Calculated properties

At the r2SCAN level, C at the Σ11 (332)[1-10] symmetric tilt grain boundary in fcc Cu (interstitial, 3.34 solute atoms per nm²) shows a minimum C–Cu separation of 2.07 Å, a minimum C–C separation of 2.53 Å, a C solute Bader net charge of -0.91 e and a Δδ_n (normal expansion, relative to clean GB) of 0.05 Å.